Calculated properties

[DFT (PBEsol)] Mg₂ZrO₄ (space group I4̄2d, no. 122): hole mass (harmonic mean over directions) = 1.631 m_e, shear modulus (Hill average) = 27.28 GPa, Young's modulus (Hill average) = 72.74 GPa, elastic constant C11 = 88.69 GPa, elastic constant C12 = 55.79 GPa, elastic constant C13 = 68.72 GPa
[DFT (PBEsol)] Li₆CdBr₈ (space group Fm3̄m, no. 225) (remark: doubtful): hole mass (harmonic mean over directions) = 1.151 m_e
[DFT (PBE)] W₃S₄Se₂ (space group Cm, no. 8): hole mass (harmonic mean over directions) = 0.690 m_e
[DFT-LDA] 2H-molybdenum ditelluride, 2D form, 1L: hole mass (harmonic mean over directions) = 0.699 m_e
[DFT (PBE)] Hf3ZrPt4Ge4 (space group P-43m): hole mass (harmonic mean over directions) = 0.346 m_e
[PBE+D3(BJ)] InGa3SeS3 (space group P3m1): hole mass (harmonic mean over directions) = 0.343 m_e
[LDA (VWN)] MoSeTe, 2D form: hole mass (harmonic mean over directions) = 0.821 m_e
[DFT (r2SCAN)] La4Zr2SiO12 (space group R-3) (remark: doubtful): hole mass (harmonic mean over directions) = 2.491 m_e
[DFT-LDA] Mg₂Cd₂SSeTe₂ (space group Pmm2, no. 25): hole mass (harmonic mean over directions) = 0.269 m_e, shear modulus (Hill average) = 15.24 GPa, Young's modulus (Hill average) = 41.28 GPa
[r2SCAN+rVV10] In₅GaTe₂Se₄ (space group Cm, no. 8): hole mass (harmonic mean over directions) = 0.152 m_e
[GFN1-xTB (tight binding)] HfZr₃Se₂S₆ (space group C2, no. 5): hole mass (harmonic mean over directions) = 0.472 m_e, highest zone-centre vibration of the computed cell = 349.4 cm⁻¹
[DFT (PBE)] Na₂LiAgCl₄ (space group R3̄m, no. 166) (remark: doubtful): hole mass (harmonic mean over directions) = 2.489 m_e
[PBE+D4] Al₇GaTe₃Se₃S₂ (space group Pm, no. 6): hole mass (harmonic mean over directions) = 0.331 m_e
[DFT (PBE)] Cs₂KScH₆ (space group Fm3̄m, no. 225): hole mass (harmonic mean over directions) = 1.170 m_e, highest zone-centre vibration of the computed cell = 1334 cm⁻¹, shear modulus (Hill average) = 12.16 GPa, Young's modulus (Hill average) = 29.49 GPa, elastic constant C11 = 33.55 GPa, elastic constant C12 = 8.88 GPa
[DFT (r2SCAN)] WSSe (space group P3̄m1, no. 164): hole mass (harmonic mean over directions) = 0.707 m_e
[DFT (r2SCAN)] InAlO₃ (space group R32, no. 155) (remark: doubtful): hole mass (harmonic mean over directions) = 1.745 m_e
[rev-vdW-DF2] ordered W₀.₅Mo₀.₅Se₂ (space group Pmma, no. 51): hole mass (harmonic mean over directions) = 0.977 m_e
[DFT-LDA] Zr3GeSi2N8 (space group Pm) (remark: doubtful): hole mass (harmonic mean over directions) = 1.601 m_e
[DFT (PBEsol)] Al₅SbPAs₃ (space group Cm, no. 8): hole mass (harmonic mean over directions) = 0.350 m_e, energy of mixing from Al5P2As3 and Al5Sb2As3 in the Cm structure = 9.555 meV/atom
[DFT (PBEsol)] HfPbSi₄N₈ (space group P1, no. 1): hole mass (harmonic mean over directions) = 1.165 m_e
[r2SCAN+rVV10] TaNbV₂Se₁₀ (space group Cm, no. 8): hole mass (harmonic mean over directions) = 1.385 m_e
[LAK] Au₃AsS₃ (space group R3c, no. 161): hole mass (harmonic mean over directions) = 0.858 m_e
[rSCAN] CdIn₂Se₂S₂ (space group C2, no. 5): hole mass (harmonic mean over directions) = 0.404 m_e
[DFT (PBEsol)] Sc₃B₅N₈ (space group Cm, no. 8) (remark: doubtful): hole mass (harmonic mean over directions) = 1.197 m_e
[PBE+D3(BJ)] AlGaSb2 (space group Cm): hole mass (harmonic mean over directions) = 0.095 m_e
[PBE+D3] Zn2SeTe (space group P3m1): hole mass (harmonic mean over directions) = 0.227 m_e
[DFT (r2SCAN)] Sn₂GeSeTe₂ (space group P3m1, no. 156): hole mass (harmonic mean over directions) = 0.223 m_e
[r2SCAN+rVV10] WMoO6 (space group Pmn21): hole mass (harmonic mean over directions) = 1.748 m_e
[PBE+D3] AlInBPAs₂ (space group C222₁, no. 20): hole mass (harmonic mean over directions) = 0.179 m_e
[DFT (PBE)] Al5In3P6As2 (space group C2): hole mass (harmonic mean over directions) = 0.248 m_e, shear modulus (Hill average) = 38.51 GPa, Young's modulus (Hill average) = 97.59 GPa, highest zone-centre vibration of the computed cell = 422.9 cm⁻¹, energy of mixing from In4P3As and Al4P3As in the I212121 structure = 14.87 meV/atom
[DFT-LDA] trigonal antimony triiodide, 2D form, 2-layer: hole mass (harmonic mean over directions) = 2.437 m_e
[DFT (PBEsol)] ScGaAl₆N₈ (space group P1, no. 1) (remark: doubtful): hole mass (harmonic mean over directions) = 2.028 m_e